Simulation summary

Formula; Symmetry; Case; Functional; Remark; Result; experimental value
InGaAsP; R3m, No. 160; temperature: 300, mass of: P, mass: 74.9; Boltzmann equation in r2SCAN+rVV10, with P's mass set to 74.9; -; "share of the lattice thermal conductivity that is tunnelling between modes at 300 K by the Boltzmann equation in r2SCAN, with one element's mass changed 0.34 %; share of the heat-carrying phonons' scattering that is by four-phonon collisions at 300 K by the Boltzmann equation in r2SCAN, with one element's mass changed 13.5 %; free path beyond which half of the heat is carried at 300 K by the Boltzmann equation in r2SCAN, with one element's mass changed 108.6 nm; lattice thermal conductivity along a at 300 K by the Boltzmann equation in r2SCAN, with one element's mass changed 19.11 W/(m K); lattice thermal conductivity along b at 300 K by the Boltzmann equation in r2SCAN, with one element's mass changed 19.11 W/(m K); lattice thermal conductivity along c at 300 K by the Boltzmann equation in r2SCAN, with one element's mass changed 17.17 W/(m K)"; -
PrPt8P2; C2/m; -; r2SCAN; -; bulk modulus 198 GPa; -
Hg6Si2O7; C2/m, No. 12; -; HSE06, with r2SCAN's spin-orbit correction; -; calculated band gap in the photodiode 2.37 eV; -
BaRuTeO6; P312; -; r2SCAN; -; formation energy -1.71 eV per atom; -
SrAl2SiO3N2; P212121, No. 19; -; r2SCANh, of the electrons alone, at long wavelengths; -; "birefringence 0.028; refractive index 1.788"; -
MgV5O12; P1, No. 1; -; r2SCAN+U; -; formation energy -2.46 eV per atom; -
BaTeO4; P21/c; -; r2SCAN; -; magnetic moment 0.00 μB per atom; -
Tl2CdSnTe4; I-42m, No. 121; -; HSE06; -; calculated least direct gap 0.91 eV; -
BiInO2; P21/m; -; r2SCAN+rVV10; -; magnetic moment 0.00 μB per atom; -
Mn6CoRu; Cmmm; -; r2SCAN; -; "shear modulus 76 GPa; Young's modulus 188 GPa"; -
chalcopyrite silver gallium ditelluride; -; -; r2SCAN+rVV10; -; "shear modulus 17 GPa; Young's modulus 47 GPa"; -
Sc4Zn3In; R-3m, No. 166; -; r2SCAN; -; "density 5.24 g/cm³; energy above competing phases 11 meV/atom; cohesive energy 3.29 eV/atom; states at Fermi level 0.80 per eV per atom"; -
disodium metasilicate (Na2SiO3); Cmc21, No. 36; -; r2SCAN; -; "density 2.65 g/cm³; energy above competing phases -46 meV/atom; cohesive energy 5.11 eV/atom"; density 2.614 g/cm³
SrV4O9; P4/n; -; r2SCAN+U; the magnetic order is undecided; magnetic moment 0.00 μB per atom; -
niobium(IV) iodide (NbI4); Cmc21, No. 36; (112) facet; r2SCAN+rVV10; may be polar; surface energy 0.28 J/m²; -
mullite-type Bi2Fe2Ga2O9; -; -; r2SCAN+U; -; formation energy -1.75 eV per atom; -
LaInO; P4/nmm, No. 129; (101) facet; r2SCAN; -; work function 2.77 eV; -
FeAs2O6; P-31m, No. 162; -; Boltzmann equation in the hybrid HSE06; without scattering by spins; "ratio of the best direction's lattice thermal conductivity to the worst's at 300 K by the Boltzmann equation in HSE06 2.71; lattice thermal conductivity in its worst direction at 300 K by the Boltzmann equation in HSE06 8.07 W/(m K); mean lattice thermal conductivity in HSE06 at 300 K 16.88 W/(m K)"; -
Ag2MgGeO4; Pmn21; -; r2SCAN; -; formation energy -1.47 eV per atom; -
Ba3LaAu4; P4/mmm, No. 123; (104) facet; r2SCAN; -; work function 2.47 eV; -
K6Co2O7; P21/c, No. 14; (10-2) facet; r2SCAN+U; -; ionization energy 3.67 eV; -
Pd4AuB; C2/m, No. 12; (31-1) facet; r2SCAN; -; work function 4.88 eV; -
stibnite (antimony(III) sulfide); -; -; r2SCAN+rVV10; -; "density 4.31 g/cm³; energy above competing phases 28 meV/atom; cohesive energy 3.26 eV/atom"; density 4.63 g/cm³ (stibnite, calculated from X-ray cell), cohesive energy 3.12 eV per atom (heats of formation)
AgZn2AlTe4; I-42m; -; HSE06; -; magnetic moment 0.00 μB per atom; -
Ti8C4N3; C2/m, No. 12; (010) facet; r2SCAN; -; surface energy 1.77 J/m²; -
SrC4O4; I4/mcm; -; r2SCAN+rVV10; -; volume 12.2 Å³ per atom; -
Lu6Te2S; P21/c, No. 14; (100) facet; r2SCAN; -; surface energy 0.91 J/m²; -
RbIn; P4/nmm, No. 129; -; r2SCAN+rVV10; -; volume 45.2 Å³ per atom; -
InGaO2; R-3m; -; r2SCAN; -; "shear modulus 83 GPa; Young's modulus 211 GPa"; -
Hg4SeS3; P3221; -; r2SCAN+rVV10; -; volume 24.4 Å³ per atom; -
MnO(SeO4); C2/c, No. 15; -; r2SCAN with the gap of HSE06, with independent particles; -; "film's extinction coefficient k at 365 nm 0.41; film's refractive index n at 365 nm 2.90"; -
Rb2TeF7; C2/c, No. 15; (31-2) facet; r2SCAN; -; surface energy 0.11 J/m²; -